Simulation summary

wz-AlN:Mg,Ti with 16.7% Mg and 16.7% Ti as percentages of all cation sites, (0001) film at +3% biaxial strain, one quasi-random Al32Mg8Ti8N48 cell, single domain; r2SCAN+rVV10 (remark: not checked against measurements); elastic constant C11: 297 GPa; elastic constant C12: 115 GPa; elastic constant C13: 120 GPa; elastic constant C33: 153 GPa; elastic constant C44: 119 GPa
tetragonal Mo5Si3 (pentamolybdenum trisilicide) (I4/mcm, no. 140), Si vacancy (V(Si)), the 4a Si site; PBEsol + defect scattering theory (remark: not checked against measurements; may not be converged with the cell's size); residual resistivity in the dilute limit (averaged over directions): 15.7 μΩ cm per at.%
gas-phase protolysis Rh(Me-amd)(CO)2 + CH3OH → Rh(CH3O)(CO)2 + HMe-amd, HMe-amd: N,N'-dimethylacetamidine, Me-amd: N,N'-dimethylacetamidinate; PW6B95-D3(BJ)//ωB97X-D3(BJ) (remark: the same calculation in ωB97M-V missed its lab check on activation energies; the saddle lies below the separated products); activation enthalpy at 298 K (from separated reactants, singlet path): 19.9 kJ/mol
Cl-terminated Ge(100)-(2×1) (one Cl per dimer atom), etch step (*Ge)2(*GeCl)GeCl + HF(g) → (*Ge)2(*GeCl)GeF + HCl(g) (HF replacing Cl), 1.28 nm² cell; r2SCAN+rVV10 (remark: so low a frequency is only rough); lower bound on the transition state's imaginary frequency: 144 cm-1
Hf0.5Zr0.5O2 in space group Pca2₁ (No. 29), (001) film at +1% biaxial strain, one quasi-random Hf16Zr16O64 cell, uniform polarization reversal with the polar and spacer layers swapping roles; HSE06 on r2SCAN+rVV10 geometries (remark: not checked against measurements); switching barrier: 60.1 meV per formula unit
gas-phase reaction Mo(NtBu)2(OiPr)2 → Mo(NtBu)2(OiPr) + OiPr; a collision-limit estimate on ωB97M-V//PBE0-D3(BJ) (remark: not checked against measurements); log10 of an upper bound on the high-pressure rate constant in s⁻¹ (200 °C): -20.9; log10 of an upper bound on the high-pressure rate constant in s⁻¹ (300 °C): -13.5; log10 of an upper bound on the high-pressure rate constant in s⁻¹ (400 °C): -8.4
amorphous In-Ga-Zn oxide (In:Ga:Zn = 3:1:1), O atom (neighbours Ga at 2.10 Å (which has 5 O), In at 2.16 Å (6 O), In at 2.17 Å (6 O), In at 2.28 Å (4 O); 3.08 Å from the defect) at an O vacancy (charge +1; the missing O was bonded to 4 In; nearest metals In at 2.1 Å, In at 2.2 Å, In at 2.6 Å, In at 2.6 Å and In at 3.7 Å); LAK on r2SCAN geometries (remark: a learned potential made the glass; it may ionize in a larger cell; this form is never the stable one in HSE06); net s spin on the atom (in its PAW sphere): 0.007 electrons; net p spin on the atom (in its PAW sphere): 0.044 electrons
diamond cubic elemental silicon, substitutional Mn (Mn(Si)), in its lowest form at each charge; DD-r2SCAN; relaxation volume (charge -1, Fermi level at the valence band top): 4.8 Å³; relaxation volume (charge -1, Fermi level at the conduction band bottom): 7.5 Å³; slope of the formation energy with tensile biaxial strain in the (001) plane (charge -1, Fermi level at the valence band top, minimum over orientations): -119 meV/%; slope of the formation energy with tensile biaxial strain in the (001) plane (charge -1, Fermi level at the valence band top, maximum over orientations): 4 meV/%; slope of the formation energy with tensile strain under uniaxial stress along [110] (charge -1, Fermi level at the valence band top, minimum over orientations): -56 meV/%; slope of the formation energy with tensile strain under uniaxial stress along [110] (charge -1, Fermi level at the valence band top, maximum over orientations): 2 meV/%
a shorted capacitor of polar (Pca21) Hf0.5Zr0.5O2 (001) between Si-ended MoSi2(001) electrodes, 8 cation planes thick, ordered alloy, tetragonal MoSi2 strained to fit the film, abrupt single-domain model, polarization counted from cubic fluorite; RPBE on r2SCAN+rVV10 geometries (remark: the same calculation in HSE06 missed its lab check); electron barrier (interface that the polarization points away from): 1.36 eV; electron barrier (interface that the polarization points toward): 2.01 eV; hole barrier (interface that the polarization points away from): 2.82 eV; hole barrier (interface that the polarization points toward): 2.16 eV
zinc blende AlN with Y on 8.33% of the cation sites, stress-free, one quasi-random Al44Y4N48 cell; r²SCAN (remark: not checked against measurements); lattice constant a: 4.443 Å
F_O defect in amorphous Ga2O3, mean over sites, Fermi level at the conduction band minimum, against ½F2 and ½O2; HSE06 (relaxed in HSE06) (remark: a learned potential made the glass; not checked against measurements); formation energy (charge +1): 0.47 eV; formation energy (charge -1): 0.36 eV
H2O adsorbed on the bare (0001) facet of Re, coverage 0.95 per nm², intact; RPBE (remark: the same calculation in r2SCAN+rVV10 missed its lab check); adsorption energy (negative if bound): -0.21 eV
amorphous SiO2 slab bearing 4.1 OH per square nanometer of surface, band of the O-H stretch of OH bonded to Si (one mode per cell) at the reacting site before the step O-H* + O-MoCl4* → (O)2MoCl3* + HCl (earlier: MoCl5 binds at O-H and loses Cl as HCl), 1.5 nm² cell; GGA-PBEsol (remark: such values missed their lab check in r2SCAN+rVV10; one small patch, and a learned potential made the glass); harmonic wavenumber: 3705 cm-1
La-doped wurtzite Al0.67Sc0.33N with La on 8.33% of cation sites, (0001) film at +1% biaxial strain, one quasi-random Al28Sc16La4N48 cell; DFT-LDA (remark: not checked against measurements); longitudinal sound speed along c at open circuit: 7.89 km/s
surface reaction MoOCl4_ads → MoOCl3_ads + Cl_ads on single-crystal Mo(321); RPBE//rev-vdW-DF2 (remark: this method puts whole depositions too far uphill); reaction energy (each species adsorbed separately): -1.75 eV
non-polar orthorhombic (Pbcn) HfO2 with Sr on 3.12% of the cation sites and compensating vacancies on 1.56% of the O sites, clamped to the polar phase's (001) plane at -2% biaxial strain, in its own lowest orientation, one quasi-random Hf31SrO63 cell; r²SCAN (remark: not checked against measurements); energy relative to the polar Pca21 film: 5.8 meV per formula unit
β-Si3N4(0001) (NH2: 6.0 nm⁻², NH: 6.0 nm⁻²), band of the symmetric C-H stretch of CH3 bonded to C (mixed with the symmetric C-H stretch of CH2 bonded to two C; one mode per cell) at the reacting site after the step N-H* + Si(nPr)Cl3 → N-Si(nPr)Cl2* + HCl, 1.5 nm² cell; GGA-PBEsol (remark: not checked against measurements; the product may have lower forms); infrared intensity (per cell, field normal to the surface): 2.9 km/mol
ZrN (Fm-3m), neutral Zr vacancy; r²SCAN (remark: not checked against measurements); formation energy (against bulk Zr): 2.62 eV
metal–ferroelectric–metal stack (P4mm PbTiO3 (001) film, RuAl (001) electrodes with Ru termination, short-circuited), 17 cation planes thick, ending in PbO, CsCl-type RuAl strained to fit the film, abrupt single-domain model; spin-polarized r2SCAN+rVV10 on geometries relaxed without spin (remark: the same calculation in HSE06 missed its lab check; the electrode is strained by up to 8.0%); electron barrier (interface that the polarization points away from): 0.39 eV; electron barrier (interface that the polarization points toward): 0.61 eV; hole barrier (interface that the polarization points away from): 1.67 eV; hole barrier (interface that the polarization points toward): 1.45 eV
cubic NiAl (nickel monoaluminide) (Pm-3m, no. 221), Ti–Ti solute pair (both atoms on Al lattice sites), CsCl type structure, 108-site supercell, 4.04 Å apart, on lattice sites 4.05 Å apart, sharing 2 host neighbours; PBEsol on rescaled r2SCAN geometries (remark: not checked against measurements; may not be converged with the k-mesh); binding energy (positive if they attract): 0.040 eV
aqueous GaCl2(H2O)-SbH2 + OH⁻ reaction (Ga–Sb cleavage, GaSb cluster model), 3 further explicit waters, etchant at 1 mol/L, hydrolysis; r2SCAN-D4/SMD//B3LYP-D4 (remark: this method missed its lab check; the change with temperature is unreliable; the metal has fewer neighbors than in many solids, so may react far more easily than its film; the metal may hold too few waters; ωB97M-V's barriers on metals are below measured ones); log10 of the Eyring rate per bond in s⁻¹ (80 °C, 1 mol/L of etchant): -10.3
low-density amorphous InGaZnO4 (5.24 g/cm³), In atom (with a share of the trapped electrons; neighbours O at 2.08, 2.12 and 2.15 Å; nearest metal In at 2.96 Å; 5.43 Å from the defect) at interstitial H (charge -1; as a hydroxyl; nearest metals Ga at 2.5 Å, In at 2.6 Å, Zn at 2.8 Å, In at 3.0 Å and In at 3.1 Å); r²SCAN (remark: not checked against measurements; a learned potential made the glass; metals trap two of the electrons, and in HSE06 such forms are almost never as stable as charge +1; without the cell's charged background, about 0.2 eV higher per unit of positive charge; with the core hole its sign may differ); initial-state In 1s binding-energy shift (relative to its element's mean in the defect-free film): 0.01 eV; initial-state In 1s binding-energy shift (relative to the same atom without the defect): -0.35 eV
gaseous [RhCl(cod)]2, cod: 1,5-cyclooctadiene; PBE0-D3(BJ); Rh-Cl distance (centre to ligand): 2.390 Å; shortest Rh-C distance (centre to ligand): 2.088 Å; longest Rh-C distance (centre to ligand): 2.105 Å; intrinsic atomic orbital charge on the central Rh: 0.52 e; Bader charge on the central Rh: 0.53 e; distance between the two central atoms: 2.943 Å
gaseous CBr3I, name: tribromoiodomethane; r2SCAN-D4//ωB97X-D3(BJ) (remark: not checked against measurements); vertical electron affinity: 1.33 eV; adiabatic electron affinity: 2.18 eV; anion vertical detachment energy: 2.80 eV